Simulation summary

When a (001) film of Ta2W (about 10 Å thick, with V for the outermost Ta) is calculated with HSE06 (remark: doubtful), the E$_{vac}$ − E$_F$ is 3.44 eV. We ran rVV10 on Sn substituting for Bi (site 2 of 4) in alpha-BiI in C2/m (6.25% Sn) (remark: doubtful: the moment doesn't fit the electron count, so bands are partly filled on this k-mesh) and found that its calculated HOMO-LUMO gap is 0.000 eV. We ran mBEEF on a (100)-oriented film of HfRhPtIn (≈8 Å thick, In → Pb substitution at the outermost In sites) and found that its density of electronic states g(E) within roughly 0.2 eV on either side of the Fermi level is 0.674 states/eV per atom. We ran r2SCAN+D3(BJ)-ATM on Pd$_\text{Au}$ (12-fold site) in orthorhombic Au$_4$AgCu$_2$ in Pbam, #55 (on 1 of 16 sublattice sites) and found that its density of electronic states g(E) within roughly 0.4 eV on either side of the Fermi level is 0.297 states/eV per atom. We ran r2SCAN on Ga$_\text{Be}$ in hexagonal Be$_2$Hf in P6/mmm, #191 (on 1 of 24 sublattice sites) and found that its substitution energy E$_{sub}$ is -0.87 eV. When the orthorhombic ordered In$_{0.8}$Ga$_{0.2}$P$_{0.8}$As$_{0.2}$ (010) surface in Imm2, #44 (t$_{film}$ = 6.2 Å) is calculated with HSE06, the calculated lowest direct band-gap energy E$_{dir}$ is 1.398 eV. We ran TASK on monoclinic Mg$_3$HfTiMnN$_6$ in C2, #5 (remark: doubtful) and found that its m$_e$* is 1.20 m_e. When Re substituting for Mn in LaYMn4Si4 in P4/mmm (1 in 12) is calculated with PBEsol, the density of electronic states g(E) within roughly 0.4 eV on either side of the Fermi level is 0.641 states/eV per atom, the degree of spin polarisation around E$_F$ is -9.60 %, the net magnetic moment of the simulation cell (spin only) is 19.48 μ_B and the largest on-site spin moment is 2.114 μ_B. We ran r2SCANh on B$_\text{Si}$ (site 5 of 5) in monoclinic ordered Sn$_{0.5}$Si$_{2.5}$N$_4$ in Pm, #6 (on 1 of 10 sublattice sites) and found that its calculated largest spacing between adjacent energy levels near the Fermi level is 2.652 eV, its calculated HOMO-LUMO gap is 1.026 eV, its net magnetic moment of the simulation cell (spin only) is 1 μ_B and its largest on-site spin moment is 0.547 μ_B. We ran HSE06 on orthorhombic ScCuSnS$_3$ in Cmc2$_1$, #36 and found that its calculated band gap E$_g$ is 2.00 eV. We ran r2SCAN on Os$_\text{Ru}$ in tetragonal Sc$_4$RuAg in P4/mmm, #123 (on 1 of 4 sublattice sites) and found that its substitution energy E$_{sub}$ is 0.21 eV. When hexagonal Y$_3$AuAl$_3$Ge$_2$ in P$\bar{6}$2m, #189 is calculated with PBEsol (remark: without LO-TO splitting), the highest optical phonon frequency at Γ is 308 1/cm. We ran SCAN+rVV10 on Ag(Ru) in TaMoRu3Pt3 in P-6m2, no. 187 (substitution level 1/9) and found that its density of electronic states g(E) within roughly 0.4 eV on either side of the Fermi level is 0.571 states/eV per atom. When the tetragonal TiVAs (100) surface in P4/nmm, #129 (t$_{film}$ = 7.1 Å) is calculated with HSE06, the density of electronic states g(E) within roughly 0.2 eV on either side of the Fermi level is 0.330 states/eV per atom. We ran r2SCAN on a neutral Se vacancy (next to 2 Au) in SrAuBiSe3 in P21/m (24-atom cell, from the pure elements) (remark: doubtful: it includes the strain energy of another functional's geometry) and found that its E$_{form}$ is 1.27 eV. We ran HSE06+D3 on monoclinic InAt$_3$ in C2/m, #12 and found that its calculated lowest direct band-gap energy E$_{dir}$ is 1.880 eV and its hole effective mass (harmonic mean over directions) is 0.996 m_e. We ran r2SCAN on S$_\text{P}$ (q = 0) in a sheet of AuPS$_2$ (calculated in a cell of 32 atoms) and found that its vertical height h between the lowest and highest atoms is 3.591 Å, its average outward displacement of the defect's nearest neighbors is 0.091 Å and its greatest distance moved by any host atom is 0.691 Å. When the rhombohedral PtNiO$_2$ (11$\bar{2}$0) surface in R$\bar{3}$m, #166 (t$_{film}$ = 8.5 Å) is calculated with HSE06 (remark: not the ground state), the net spin moment is 0.28 μ_B/atom. When substitutional vanadium on the Nb site (site 1 of 3) in trigonal ordered Ta$_{2.5}$Nb$_{1.5}$CN in P3m1, #156 (on 1 of 12 sublattice sites) is calculated with HSE06 (remark: doubtful: it includes the strain energy of another functional's geometry), the substitution energy E$_{sub}$ is 0.44 eV. We ran r2SCAN on Mg6W3O14N in Cm (middle pair) (remark: doubtful: two programs disagree under PBEsol) and found that its binding energy E$_b$ of the defect pair (negative for attraction) is -0.792 eV. We ran vdW-DF2 on Al$_\text{B}$ in tetragonal TaMo$_2$B$_2$ in P4/mbm, #127 (on 1 of 12 sublattice sites) (remark: doubtful: it includes the strain energy of another functional's geometry) and found that its substitution energy E$_{sub}$ is 1.40 eV. We ran PBEsol on P$_\text{Se}$ (site 1 of 3) in trigonal ordered Cd$_{0.875}$Zn$_{0.125}$S$_{0.625}$Se$_{0.375}$ in P3m1, #156 (on 1 of 9 sublattice sites) and found that its substitution energy E$_{sub}$ is 1.85 eV. When the rhombohedral RbCrF$_6$ (11$\bar{2}$0) surface in R$\bar{3}$, #148 (t$_{film}$ = 7.5 Å) is calculated with PBEsol, the surface energy is 0.08 J/m^2. When the tetragonal Y$_2$Sc$_2$CSn$_2$ (100) surface in I4/mmm, #139 (t$_{film}$ = 11.2 Å) is calculated with MACE-MPA-0 (machine-learned potential), the surface energy is 1.19 J/m^2.